Simulation summary

Formula, Symmetry, Case, Functional, Remark, Result
TiSi2, "Fddd, #70", "antimony-for-titanium substitution (SbTi), a < b < c", r2SCAN meta-GGA, not checked against measurements, "formation energy relative to the most stable Sb site in the extreme Ti-rich limit, where a native defect has zero formation energy 5.21 eV; formation energy relative to the most stable Sb site in the extreme Si-rich limit, where a native defect has zero formation energy 0.00 eV; ΔE_f relative to the most stable Sb site (midpoint chemical potentials) 2.47 eV"
Al3Sc, Pm-3m, Sb on Sc's site, RPBE, not checked against measurements, "formation energy relative to the most stable Sb site in the extreme Al-rich limit, where a native defect has zero formation energy 0.66 eV; formation energy relative to the most stable Sb site in the extreme Sc-rich limit, where a native defect has zero formation energy 3.63 eV; ΔE_f relative to the most stable Sb site (midpoint chemical potentials) 2.15 eV"
NiAl, "Pm-3m, #221", antimony-for-nickel substitution (SbNi), DFT (PBEsol), not checked against measurements; may not be converged with the cell's size, "formation energy relative to the most stable Sb site in the extreme Ni-rich limit, where a native defect has zero formation energy 3.08 eV; formation energy relative to the most stable Sb site in the extreme Al-rich limit, where a native defect has zero formation energy 1.09 eV; ΔE_f relative to the most stable Sb site (midpoint chemical potentials) 2.08 eV"
CoSi2, "Fm-3m, #225", antimony-for-silicon substitution (SbSi), r2SCAN meta-GGA, not checked against measurements, "formation energy relative to the most stable Sb site in the extreme Co-rich limit, where a native defect has zero formation energy 0.00 eV; formation energy relative to the most stable Sb site in the extreme Si-rich limit, where a native defect has zero formation energy 0.00 eV; ΔE_f relative to the most stable Sb site (midpoint chemical potentials) 0.00 eV"